DFT results

* non-crystalline In–Ga–Zn oxide with [In]:[Ga]:[Zn] = 4:1:1, O atom (bonded to 2 In and 1 Ga; 3.02 Å from the defect) at an O vacancy holding two H (charge +2; as one H on metal and a hydroxyl; the missing O was bonded to 3 In and 1 Zn; nearest metals In at 2.1 Å, In at 2.3 Å, Zn at 2.3 Å, In at 2.6 Å and Ga at 3.3 Å): HSE06 on r2SCAN geometries (remark: such values missed their lab check; a learned potential made the glass) ¹⁷O quadrupole coupling C_Q (eQV_zz/h) 4.93 MHz
* non-crystalline In–Ga–Zn oxide with [In]:[Ga]:[Zn] = 2:1:2, O atom (bonded to 1 In and 3 Zn at 1.92 to 2.13 Å), defect-free, melt-quenched sample 5: r2SCAN with semicore states (remark: such values missed their lab check; a learned potential made the glass) ¹⁷O quadrupole coupling C_Q (eQV_zz/h) -1.97 MHz
* amorphous indium gallium oxide with an atomic In:Ga ratio of 1:2, O atom (bonded to 2 In and 1 Ga; 2.81 Å from the defect) at an O vacancy holding one H (charge +1; as H on metal; the missing O was bonded to 1 In and 3 Ga; nearest metals Ga at 1.9 Å, Ga at 1.9 Å, Ga at 2.4 Å, In at 2.7 Å and Ga at 3.2 Å): DFT-r2SCAN (remark: such values missed their lab check; a learned potential made the glass) ¹⁷O quadrupole coupling C_Q (eQV_zz/h) 5.09 MHz, electric field gradient asymmetry parameter 0.11
* amorphous indium zinc oxide with an atomic In:Zn ratio of 1:2, O atom (bonded to 1 In and 3 Zn at 1.92 to 2.10 Å), defect-free, melt-quenched sample 4: r2SCAN with semicore states (remark: such values missed their lab check; a learned potential made the glass) ¹⁷O quadrupole coupling C_Q (eQV_zz/h) 2.23 MHz
* non-crystalline In–Ga–Zn oxide with [In]:[Ga]:[Zn] = 2:3:1, O atom (bonded to 2 In and 2 Ga; to 3 In and 1 Ga without the defect; 2.98 Å from the defect) at an O vacancy with one H 2.9 Å away (charge -1; as H on metal; the missing O was bonded to 2 In and 2 Ga; the metals nearest to the vacant site are Zn at 0.9 Å, In at 2.2 Å, In at 2.4 Å, Ga at 2.6 Å and Zn at 3.4 Å): DFT-r2SCAN (remark: such values missed their lab check; a learned potential made the glass; metals trap two of the electrons, and in HSE06 such forms are almost never as stable as charge +1) ¹⁷O quadrupole coupling C_Q (eQV_zz/h) 2.70 MHz, electric field gradient asymmetry parameter 0.18
* amorphous In-Ga-Zn oxide (In:Ga:Zn = 1:4:1), O atom (bonded to 1 In, 2 Ga and 1 Zn; to 2 Ga and 1 Zn without the defect; 3.25 Å from the defect) at interstitial H (charge +1; as a hydroxyl; nearest metals Ga at 2.4 Å, Zn at 2.5 Å, Ga at 3.1 Å, Ga at 3.2 Å and Ga at 3.3 Å): DFT-r2SCAN (remark: such values missed their lab check; a learned potential made the glass; includes a lasting rearrangement of the glass; the sign means little, as η is near 1) ¹⁷O quadrupole coupling C_Q (eQV_zz/h) -4.23 MHz, electric field gradient asymmetry parameter 0.95
* amorphous In-Ga oxide (In:Ga = 1:5), O atom (bonded to 3 Ga; 3.16 Å from the defect) at an O vacancy (charge 0; the missing O was bonded to 3 Ga; nearest metals Ga at 1.5 Å, Ga at 1.5 Å, Ga at 3.4 Å, Ga at 3.7 Å and Ga at 3.7 Å): HSE06 on r2SCAN geometries (remark: such values missed their lab check; a learned potential made the glass; includes a lasting rearrangement of the glass) ¹⁷O quadrupole coupling C_Q (eQV_zz/h) 6.79 MHz
* amorphous indium gallium oxide with an atomic In:Ga ratio of 3:1, O atom (bonded to 4 In; to 3 In without the defect; 3.63 Å from the defect) at interstitial H (charge -1; as H on metal; nearest metals Ga at 1.6 Å, In at 2.4 Å, In at 3.1 Å, In at 3.3 Å and Ga at 3.6 Å): LAK on r2SCAN geometries (remark: such values missed their lab check; a learned potential made the glass; usually not the lowest form at this charge; includes a lasting rearrangement of the glass) ¹⁷O quadrupole coupling C_Q (eQV_zz/h) 2.63 MHz
* non-crystalline In–Ga–Zn oxide with [In]:[Ga]:[Zn] = 3:2:1, O atom (bonded to 4 In at 2.06 to 2.20 Å), defect-free, melt-quenched sample 6: LAK on r2SCAN geometries (remark: such values missed their lab check; a learned potential made the glass) ¹⁷O quadrupole coupling C_Q (eQV_zz/h) -0.96 MHz
* amorphous gallium zinc oxide with an atomic Ga:Zn ratio of 5:1, O atom (bonded to 2 Ga and 1 Zn; 3.57 Å from the defect) at an O vacancy holding two H (charge +2; as one H on metal and a hydroxyl; the missing O was bonded to 3 Ga; nearest metals Ga at 1.9 Å, Ga at 2.0 Å, Ga at 2.1 Å, Zn at 3.0 Å and Ga at 3.1 Å): HSE06 on r2SCAN geometries (remark: such values missed their lab check; a learned potential made the glass) ¹⁷O quadrupole coupling C_Q (eQV_zz/h) 5.97 MHz
* amorphous In-Ga oxide (In:Ga = 1:1), O atom (bonded to 1 In and 2 Ga; 2.88 Å from the defect) at an O vacancy holding two H (charge +2; as one H on metal and a hydroxyl; the missing O was bonded to 2 In and 1 Ga; nearest metals Ga at 1.8 Å, In at 2.3 Å, In at 2.9 Å, In at 3.7 Å and Ga at 3.7 Å): DFT-r2SCAN (remark: such values missed their lab check; a learned potential made the glass) ¹⁷O quadrupole coupling C_Q (eQV_zz/h) 4.03 MHz, electric field gradient asymmetry parameter 0.28
* amorphous indium gallium oxide with an atomic In:Ga ratio of 2:1, O atom (bonded to 3 In at 2.03 to 2.11 Å) (the lower in coupling of 2 such), defect-free, melt-quenched sample 7: LAK on r2SCAN geometries (remark: such values missed their lab check; a learned potential made the glass) ¹⁷O quadrupole coupling C_Q (eQV_zz/h) 3.95 MHz